First-principles data

With PBEsol, we obtain for the (110) surface of ZrTiGe2Si2 (F222) (6.5 Å film) a surface energy per unit area of 1.91 J/m2. With PET-OMat-S (machine-learned potential), we obtain for AgMgTiTl(110) surface (No. 216) (thickness t = 7.2 Å) a surface energy per unit area of 0.75 J/m2. Calculations on Cu3In2O6Sc(010) surface (No. 12) (thickness t = 4.9 Å) with PBE (remark: doubtful: it includes the strain energy of another functional's geometry) yield a surface energy per unit area of 0.89 J/m2. With PBE, we obtain for ordered InP0.5Sb0.5(11-20) surface (No. 160) (thickness t = 4.4 Å) a surface energy per unit area of 0.31 J/m2. Calculations on the (11-20) surface plane of Ca2N (dicalcium nitride) (No. 166) (thickness t = 8.9 Å) with LDA (remark: doubtful: it includes the strain energy of another functional's geometry) yield a surface energy per unit area of 0.96 J/m2. Calculations on the (110) surface of GeNiSi (F-43m) (5.9 Å film) with PET-OMat-S (machine-learned potential) yield a surface energy per unit area of 1.00 J/m2. With r2SCAN+rVV10, we obtain for NiSi2Ti(100) surface (No. 31) (thickness t = 5.7 Å) (remark: doubtful: it includes the strain energy of another functional's geometry) a surface energy per unit area of 1.79 J/m2. With PET-OMAD-S (machine-learned potential), we obtain for the (010) surface plane of froodite (Bi2Pd) (thickness t = 8.7 Å) a surface energy per unit area of 0.68 J/m2.